formula; symmetry; functional; remark; result
Fe3Co2Ni7; Pmmm; EAM (force field); -; "Voigt–Reuss–Hill shear modulus 65.80 GPa; VRH-averaged elastic modulus E 173.6 GPa; Poisson's ratio ν_H in the Hill approximation 0.319"
Li4SrBi2; R-3m, no. 166; PET-MAD-S 1.6 (machine-learned potential); -; "Voigt–Reuss–Hill shear modulus 21.14 GPa; VRH-averaged elastic modulus E 50.51 GPa; elastic constant C11 66.12 GPa; elastic constant C12 10.95 GPa; elastic constant C13 9.65 GPa; elastic constant C33 55.99 GPa"
MoRuIr6Co4; P-1; r2SCAN; doubtful; "Voigt–Reuss–Hill shear modulus 148.4 GPa; VRH-averaged elastic modulus E 379.7 GPa; highest Γ-point phonon frequency of the simulation cell 245.2 cm^-1; mixing enthalpy with respect to C2/m RuIr3Co2 and C2/m MoIr3Co2 -10.33 meV per atom; Poisson's ratio ν_H in the Hill approximation 0.279; polycrystalline longitudinal sound velocity 5.418 km/s"
MnPt3O8; R-3m, no. 166; LDA; not the ground state; "Voigt–Reuss–Hill shear modulus 47.28 GPa; VRH-averaged elastic modulus E 118.6 GPa; elastic constant C11 354.5 GPa; elastic constant C12 95.33 GPa; elastic constant C13 29.39 GPa; elastic constant C33 44.16 GPa"
SrInAlS4; P4/nbm, no. 125; PBEsol; -; "Voigt–Reuss–Hill shear modulus 19.86 GPa; VRH-averaged elastic modulus E 50.45 GPa; elastic constant C11 60.99 GPa; elastic constant C12 18.67 GPa; elastic constant C13 17.69 GPa; elastic constant C33 108.4 GPa"
FePt2Ni; C2/m, no. 12; MACE-MPA-0 (machine-learned potential); -; "Voigt–Reuss–Hill shear modulus 91.15 GPa; VRH-averaged elastic modulus E 239.9 GPa; elastic constant C11 338.3 GPa; elastic constant C12 186.9 GPa; elastic constant C13 175.6 GPa; elastic constant C33 241.2 GPa"
RbInSeS; P2/m, no. 10; SevenNet-l3i5 (machine-learned potential); -; "Voigt–Reuss–Hill shear modulus 15.83 GPa; VRH-averaged elastic modulus E 41.28 GPa; highest Γ-point phonon frequency of the simulation cell 223.0 cm^-1; mixing enthalpy with respect to R-3m RbInS2 and R-3m RbInSe2 12.84 meV per atom; Poisson's ratio ν_H in the Hill approximation 0.304; polycrystalline longitudinal sound velocity 3.482 km/s"
Ca2RuZn6; P-3m1; PET-OMAD-S (machine-learned potential); -; "Voigt–Reuss–Hill shear modulus 23.70 GPa; VRH-averaged elastic modulus E 63.94 GPa; elastic constant C11 104.8 GPa; elastic constant C12 40.07 GPa; elastic constant C13 62.73 GPa; elastic constant C33 97.51 GPa"
KClF6; R-3, no. 148; PET-MAD-S 1.6+D3(BJ) (machine-learned potential); -; "Voigt–Reuss–Hill shear modulus 14.79 GPa; VRH-averaged elastic modulus E 36.45 GPa; elastic constant C11 44.22 GPa; elastic constant C12 12.95 GPa; elastic constant C13 8.38 GPa; elastic constant C33 57.12 GPa"
Cr4AgZnTe5Se3; Cm, no. 8; PET-OMat-S (machine-learned potential); -; "Voigt–Reuss–Hill shear modulus 19.51 GPa; VRH-averaged elastic modulus E 52.49 GPa; highest Γ-point phonon frequency of the simulation cell 253.3 cm^-1; mixing enthalpy with respect to F-43m Cr4AgZnTe8 and F-43m Cr4AgZnSe8 17.55 meV per atom; Poisson's ratio ν_H in the Hill approximation 0.345; polycrystalline longitudinal sound velocity 3.706 km/s"
LaMnTiGe2; I-4m2, no. 119; MACE-MPA-0 (machine-learned potential); -; "Voigt–Reuss–Hill shear modulus 48.37 GPa; VRH-averaged elastic modulus E 121.9 GPa; elastic constant C11 132.9 GPa; elastic constant C12 53.42 GPa; elastic constant C13 64.57 GPa; elastic constant C33 132.6 GPa"
MgPt5Ag2; I4/mmm, no. 139; PET-MAD-S 1.6 (machine-learned potential); -; "Voigt–Reuss–Hill shear modulus 50.92 GPa; VRH-averaged elastic modulus E 137.7 GPa; elastic constant C11 197.4 GPa; elastic constant C12 132.2 GPa; elastic constant C13 134.0 GPa; elastic constant C33 204.1 GPa"
AlInV2O8; C2/m, no. 12; PBEsol; -; "Voigt–Reuss–Hill shear modulus 54.59 GPa; VRH-averaged elastic modulus E 137.8 GPa; highest Γ-point phonon frequency of the simulation cell 965.5 cm^-1; mixing enthalpy with respect to Cmcm InVO4 and Cmcm AlVO4 -4.376 meV per atom; Poisson's ratio ν_H in the Hill approximation 0.263; polycrystalline longitudinal sound velocity 6.326 km/s"
CoCu6; R-3m, no. 166; PET-OMat-S (machine-learned potential); -; "Voigt–Reuss–Hill shear modulus 54.31 GPa; VRH-averaged elastic modulus E 145.4 GPa; elastic constant C11 247.9 GPa; elastic constant C12 115.8 GPa; elastic constant C13 91.18 GPa; elastic constant C33 257.0 GPa"
Pd6Au5Zn; Immm, no. 71; PET-OMAD-S (machine-learned potential); -; "Voigt–Reuss–Hill shear modulus 42.17 GPa; VRH-averaged elastic modulus E 117.0 GPa; Poisson's ratio ν_H in the Hill approximation 0.388"
LaLu3O6; Cm, no. 8; r2SCAN; -; "Voigt–Reuss–Hill shear modulus 55.02 GPa; VRH-averaged elastic modulus E 146.3 GPa; mixing enthalpy with respect to P-3m1 Lu2O3 and P-3m1 La2O3 22.08 meV per atom; Poisson's ratio ν_H in the Hill approximation 0.330; polycrystalline longitudinal sound velocity 4.865 km/s; polycrystalline shear wave velocity 2.452 km/s"
KMgSbBr6; P312; PBEsol; -; "Voigt–Reuss–Hill shear modulus 5.41 GPa; VRH-averaged elastic modulus E 14.26 GPa; elastic constant C11 29.38 GPa; elastic constant C12 15.84 GPa; elastic constant C13 9.37 GPa; elastic constant C33 11.03 GPa"
ordered In0.25Al0.75P; Pmm2, no. 25; GFN1-xTB (tight binding); -; "Voigt–Reuss–Hill shear modulus 32.66 GPa; VRH-averaged elastic modulus E 84.73 GPa; Poisson's ratio ν_H in the Hill approximation 0.297; empirically estimated Vickers hardness 4.932 GPa; polycrystalline longitudinal sound velocity 6.217 km/s; polycrystalline shear wave velocity 3.340 km/s"
Cs2CdPb; Cmcm, no. 63; MACE-MPA-0 (machine-learned potential); doubtful: it relaxed to a cell whose proportions differ from the given one's by over 8%; "Voigt–Reuss–Hill shear modulus 4.99 GPa; VRH-averaged elastic modulus E 12.92 GPa; Poisson's ratio ν_H in the Hill approximation 0.293"
Pb3ZnSSe3; Amm2; PBEsol; -; "Voigt–Reuss–Hill shear modulus 17.57 GPa; VRH-averaged elastic modulus E 46.17 GPa; highest Γ-point phonon frequency of the simulation cell 234.1 cm^-1; Poisson's ratio ν_H in the Hill approximation 0.314; polycrystalline longitudinal sound velocity 2.956 km/s; polycrystalline shear wave velocity 1.539 km/s"
ordered Hf0.8Zr0.2Se2; C2/m, no. 12; PET-OMAD-S+D3(BJ) (machine-learned potential); -; "Voigt–Reuss–Hill shear modulus 32.62 GPa; VRH-averaged elastic modulus E 78.20 GPa; Poisson's ratio ν_H in the Hill approximation 0.199"
Mn2AuC; R-3m; PET-OMat-S (machine-learned potential); -; "Voigt–Reuss–Hill shear modulus 58.27 GPa; VRH-averaged elastic modulus E 155.4 GPa; elastic constant C11 241.0 GPa; elastic constant C12 105.8 GPa; elastic constant C13 115.6 GPa; elastic constant C33 241.0 GPa"
CrB4; Pnnm; MACE-MPA-0 (machine-learned potential); -; "Voigt–Reuss–Hill shear modulus 233.1 GPa; VRH-averaged elastic modulus E 565.2 GPa; Poisson's ratio ν_H in the Hill approximation 0.212; polycrystalline longitudinal sound velocity 12.28 km/s; polycrystalline shear wave velocity 7.420 km/s; Debye temperature (elastic) 1249 K"
ordered GaP0.2As0.8; I-4m2, no. 119; SevenNet-l3i5 (machine-learned potential); -; "Voigt–Reuss–Hill shear modulus 31.82 GPa; VRH-averaged elastic modulus E 81.81 GPa; elastic constant C11 111.2 GPa; elastic constant C12 30.37 GPa; elastic constant C13 48.52 GPa; elastic constant C33 94.77 GPa"